r²SCAN+rVV10 predicts that the reaction Mo(NtBu)2(NMe2)2 → C12H29MoN4* + H* (by C-H scission; Mo(NtBu)2(NMe2)2 = bis(tert-butylimido)bis(dimethylamido)molybdenum) on bare cobalt(0001) (1.47 nm² cell) (remark: this method missed its lab check on barriers) has a ΔE‡ (from the adsorbed state) of 0.69 eV and an E_TS − E(separated reactants) of -2.15 eV.